Calculated properties

Calculations on WFeSr2O6 (C2/m) with r2SCAN+U yield a computed least direct gap of 1.56 eV.